Computed values

Crystal, Case, Theory, Remark, Result
aluminum trifluoride, "knocked-on aluminum atom, α-AlF3 structure, bonded to 6 F, 176-atom supercell at 0 K, recoil about 3° from [0001] and 52° from the nearest bond direction, passing 1.4 Å from the F atom 1.1 Å ahead", r2SCAN molecular dynamics, not checked against measurements, excess energy of the relaxed damaged cell over the undamaged cell following a recoil of 9.09 eV 5.38 eV; excess energy of the relaxed damaged cell over the undamaged cell following a recoil of 9.95 eV 5.38 eV; excess energy of the relaxed damaged cell over the undamaged cell following a recoil of 11.9 eV 5.37 eV
tungsten disulphide, "knocked-on tungsten atom, 2H structure, 6-fold S coordination, 150 atoms per simulation cell, 0 K, r2SCAN+rVV10 lattice, initial velocity ≈3° from [-1010] and 38° from one of the atom's outgoing bond vectors, along a line missing the S 1.9 Å ahead by 1.5 Å, single 32.6 eV recoil event", PBEsol on r2SCAN geometries, "not checked against measurements; run without spin, though a magnetic state lies lower", E_stored (relaxed defect configuration) 9.94 eV